Calculated properties

Calculations on Br<sub>Se</sub> in a sheet of Sb<sub>2</sub>SeTe<sub>2</sub> (biaxial strain ε<sub>∥</sub> = +0.75%, Br doping level 14.3%) with PBE (remark: doubtful) yield a work function of 4.47 eV.
Calculations on the (110) surface of TiZrN2 (space group P4/mmm) (6.6 Å film) with r²SCAN+SOC yield a work function of 2.28 eV.